[LDA] La2Pd2Bi (P4/mbm, tetragonal), point defect Va_La^{0}, relative to the pure elements, supercell of 30 atoms (remark: doubtful: it includes the strain energy of another functional's geometry): ΔE_f = 3.79 eV